Formula & Case & Functional & Remark & Result \\
\hline
Al(NMe2)3 adsorbed on bare W(110) & non-dissociative adsorption, θ = 0.88 nm⁻² & r2SCAN+rVV10 & - & adsorbate charge state from Bader charge analysis (net charge, electron gain negative) -0.02 e; work function shift upon adsorption -1.70 eV \\
atomic silicon adsorbed on nickel (111) & - & rev-vdW-DF2 & - & sum of net atomic Bader charges over the adsorbate 0.53 e; ΔWF on adsorption, 0.85 nm² per adsorbate -0.13 eV; highest harmonic vibrational frequency of the adsorbate 333 cm^-1 \\
SiMe(NMe2)3 adsorbed on hydroxylated α-Al2O3(0001), with 15.3 bridging OH per nm² & coverage 0.73 per nm², intact & r2SCAN+rVV10 & - & adsorbate charge state from Bader charge analysis (net charge, electron gain negative) 0.03 e; shift in the local vacuum level above the surface upon adsorption -0.20 eV \\
CH$_2$ on Al-terminated θ-CuAl$_2$(001) & - & rev-vdW-DF2 & - & sum of net atomic Bader charges over the adsorbate -1.42 e; ΔWF on adsorption, 1.46 nm² per adsorbate 0.00 eV; highest harmonic vibrational frequency of the adsorbate 2982 cm^-1 \\
CH$_3$ adsorbed on a bare TiSi$_2$ (C54) (001) slab & non-dissociative adsorption, θ = 0.64 nm⁻² & r2SCAN+rVV10 & the thin slab distorts; the surface is metastable, as it has a lower form & adsorbate charge state from Bader charge analysis (net charge, electron gain negative) -0.74 e; work function shift upon adsorption -0.10 eV; adsorbate magnetic moment, Hirshfeld spin analysis, magnitude 0.00 Bohr magnetons \\
Ir(211) with adsorbed CCHCHCO & - & rev-vdW-DF2 & - & sum of net atomic Bader charges over the adsorbate -0.61 e; ΔWF on adsorption, 1.09 nm² per adsorbate -0.47 eV; highest harmonic vibrational frequency of the adsorbate 3100 cm^-1 \\
BuNH2 adsorbed on bare Ru(0001) & non-dissociative adsorption, θ = 0.99 nm⁻² & r2SCAN+rVV10 & - & adsorbate charge state from Bader charge analysis (net charge, electron gain negative) 0.09 e; work function shift upon adsorption -1.30 eV \\
acetylacetone (enol) adsorbed on hydroxylated wurtzite ZnO(0001), with 5.6 bridging OH per nm² & non-dissociative adsorption, θ = 0.92 nm⁻² & r2SCAN+rVV10 & the slab has an unscreened polarization field; at best metastable, as a reacted form is lower in r2SCAN+rVV10; a bond of the surface opens & adsorbate charge state from Bader charge analysis (net charge, electron gain negative) -0.07 e; shift in the local vacuum level above the surface upon adsorption 0.90 eV \\
Ni(CH3N(CH3)CH2CHN(CH3)CH3) adsorbed on Ni-terminated δ-Ni2Si(100) (axes b < a < c) & - & rev-vdW-DF2 & - & sum of net atomic Bader charges over the adsorbate 0.21 e; ΔWF on adsorption, 1.05 nm² per adsorbate -1.81 eV; highest harmonic vibrational frequency of the adsorbate 3042 cm^-1 \\
CF$_3$ on the bare (101) surface of anatase TiO$_2$ & non-dissociative adsorption, θ = 0.86 nm⁻² & r2SCAN+rVV10 & a self-trapped state could be lower; the gap nearly closes, so it's sensitive to the cell and method & adsorbate charge state from Bader charge analysis (net charge, electron gain negative) 0.55 e; shift in the local vacuum level above the surface upon adsorption -0.08 eV; adsorbate magnetic moment, Hirshfeld spin analysis, magnitude 0.00 Bohr magnetons \\
C2 adsorbed on Mo/Si-terminated tetragonal MoSi2(110) & - & rev-vdW-DF2 & - & sum of net atomic Bader charges over the adsorbate -1.86 e; ΔWF on adsorption, 1.25 nm² per adsorbate 0.24 eV; highest harmonic vibrational frequency of the adsorbate 1351 cm^-1 \\
HCl adsorbed on Mo(110) precovered with 8.9 Cl per nm² & 1.12 nm² cell & rev-vdW-DF2 & - & sum of net atomic Bader charges over the adsorbate -0.01 e; adsorbate-induced work function change 0.26 eV; highest harmonic vibrational frequency of the adsorbate 2740 cm^-1 \\
(benzene)(1,3-cyclohexadiene)ruthenium adsorbed on 4H-SiC(0001), with one OH on each top Si atom & non-dissociative adsorption, θ = 1.02 nm⁻² & r2SCAN+rVV10 & an idealized termination & adsorbate charge state from Bader charge analysis (net charge, electron gain negative) 0.01 e; shift in the local vacuum level above the surface upon adsorption -0.03 eV \\
Si(OEt)4 adsorbed on Ge(100)-(2×1), with one Cl on each dimer atom & non-dissociative adsorption, θ = 0.78 nm⁻² & r2SCAN+rVV10 & - & adsorbate charge state from Bader charge analysis (net charge, electron gain negative) 0.00 e; shift in the local vacuum level above the surface upon adsorption -0.14 eV \\
Rh(211) with adsorbed CCN & - & rev-vdW-DF2 & - & sum of net atomic Bader charges over the adsorbate -0.81 e; ΔWF on adsorption, 1.07 nm² per adsorbate 0.13 eV; highest harmonic vibrational frequency of the adsorbate 1592 cm^-1 \\
pyridine adsorbed on bare Si0.5Ge0.5(100), with buckled dimers (p(2×2)) & coverage 0.82 per nm², intact & r2SCAN+rVV10 & one random arrangement of the alloy & adsorbate charge state from Bader charge analysis (net charge, electron gain negative) -0.11 e; shift in the local vacuum level above the surface upon adsorption -1.28 eV \\
surface-bound CH$_2$CCHC on PtSi (011) in the b < a < c axis setting, Si-terminated & - & rev-vdW-DF2 & - & sum of net atomic Bader charges over the adsorbate -1.42 e; ΔWF on adsorption, 1.58 nm² per adsorbate -0.38 eV; highest harmonic vibrational frequency of the adsorbate 3110 cm^-1 \\
(2,4-dimethylpentadienyl)(ethylcyclopentadienyl)ruthenium adsorbed on bare Cu2O(111) & coverage 0.81 per nm², intact & r2SCAN+rVV10 & the surface is metastable, as it has a lower form & adsorbate charge state from Bader charge analysis (net charge, electron gain negative) 0.17 e; shift in the local vacuum level above the surface upon adsorption -1.73 eV \\
GeH$_2$ adsorbed on the α-cristobalite SiO$_2$ (101) surface (4.9 single silanols nm⁻²) & non-dissociative adsorption, θ = 0.61 nm⁻² & r2SCAN+rVV10 & at best metastable, as a reacted form is lower in r2SCAN+rVV10 & adsorbate charge state from Bader charge analysis (net charge, electron gain negative) 0.04 e; shift in the local vacuum level above the surface upon adsorption 0.13 eV \\
CH3C(CH)NH2 adsorbed on Si-terminated CoSi2(111) & - & rev-vdW-DF2 & - & sum of net atomic Bader charges over the adsorbate -0.48 e; ΔWF on adsorption, 1.12 nm² per adsorbate -1.09 eV; highest harmonic vibrational frequency of the adsorbate 3513 cm^-1 \\
NF3 adsorbed on bare TiN(111), ending in Ti & coverage 1.08 per nm², intact & r2SCAN+rVV10 & the slab's magnetism is unchecked; the slab's magnetism is probably much exaggerated; at best metastable, as a reacted form is lower in r2SCAN+rVV10 & adsorbate charge state from Bader charge analysis (net charge, electron gain negative) -0.32 e; work function shift upon adsorption -0.11 eV; adsorbate magnetic moment, Hirshfeld spin analysis, magnitude 0.14 Bohr magnetons \\
SiHF on the Si-terminated (10-12) surface of NbSi$_2$ & - & rev-vdW-DF2 & the surface itself rearranges & sum of net atomic Bader charges over the adsorbate -0.35 e; ΔWF on adsorption, 1.53 nm² per adsorbate 0.08 eV; highest harmonic vibrational frequency of the adsorbate 1470 cm^-1 \\
SiHF2 adsorbed on Si-terminated Mo3Si(110) & - & rev-vdW-DF2 & - & sum of net atomic Bader charges over the adsorbate -0.41 e; ΔWF on adsorption, 1.35 nm² per adsorbate 0.53 eV; highest harmonic vibrational frequency of the adsorbate 1527 cm^-1 \\
CH2 adsorbed on a free monolayer of MoS2 & coverage 0.72 per nm², intact & r2SCAN+rVV10 & - & adsorbate charge state from Bader charge analysis (net charge, electron gain negative) -0.17 e; shift in the local vacuum level above the surface upon adsorption -0.11 eV; adsorbate magnetic moment, Hirshfeld spin analysis, magnitude 0.00 Bohr magnetons \\
CF4 adsorbed on Si(100)-(2×1), with one H on each dimer atom & coverage 0.85 per nm², intact & r2SCAN+rVV10 & - & adsorbate charge state from Bader charge analysis (net charge, electron gain negative) -0.03 e; shift in the local vacuum level above the surface upon adsorption -0.02 eV \\
CNH2 adsorbed on Si-terminated Mo5Si3(110) & - & rev-vdW-DF2 & - & sum of net atomic Bader charges over the adsorbate -0.42 e; ΔWF on adsorption, 1.01 nm² per adsorbate -0.75 eV; highest harmonic vibrational frequency of the adsorbate 3468 cm^-1 \\
SiH$_3$Cl adsorbed on a NiSi(111) surface terminated by nickel and silicon and already carrying 1.9 cyclopentadienyl ligands per square nanometer & 1.54 nm² surface supercell & rev-vdW-DF2 & an adsorbed state may be short-lived & sum of net atomic Bader charges over the adsorbate -0.10 e; adsorbate-induced work function change 0.34 eV; highest harmonic vibrational frequency of the adsorbate 2200 cm^-1 \\
HfCl$_4$ on clean Ti(0001) & non-dissociative adsorption, θ = 0.84 nm⁻² & r2SCAN+rVV10 & may include a change of the slab's magnetic state; the slab's magnetism is unchecked; the slab's magnetism is probably much exaggerated; at best metastable, as a reacted form is lower in r2SCAN+rVV10; some Bader basins are ill defined & adsorbate charge state from Bader charge analysis (net charge, electron gain negative) -2.13 e \\
CH adsorbed on Si-terminated TaSi2(10-12) & - & rev-vdW-DF2 & - & sum of net atomic Bader charges over the adsorbate -1.72 e; ΔWF on adsorption, 1.53 nm² per adsorbate -0.08 eV; highest harmonic vibrational frequency of the adsorbate 3037 cm^-1 \\
NH on an initially clean (110) surface of NiAl & non-dissociative adsorption, θ = 1.08 nm⁻² & r2SCAN+rVV10 & - & adsorbate charge state from Bader charge analysis (net charge, electron gain negative) -1.41 e; work function shift upon adsorption -0.34 eV; adsorbate magnetic moment, Hirshfeld spin analysis, magnitude 0.00 Bohr magnetons \\
WF$_6$ adsorption on fluorinated monoclinic HfO$_2$(001), bridging F coverage 7.6 nm⁻² & non-dissociative adsorption, θ = 0.95 nm⁻² & r2SCAN+rVV10 & one of several forms of this termination; the surface is metastable, as it has a lower form & adsorbate charge state from Bader charge analysis (net charge, electron gain negative) -0.29 e; shift in the local vacuum level above the surface upon adsorption 0.26 eV \\
atomic bromine on the bare Cu(111) surface & areal density of adsorbates: 1.14 nm⁻² & r2SCAN+rVV10 & - & adsorbate charge state from Bader charge analysis (net charge, electron gain negative) -0.45 e; work function shift upon adsorption 0.00 eV; adsorbate magnetic moment, Hirshfeld spin analysis, magnitude 0.00 Bohr magnetons \\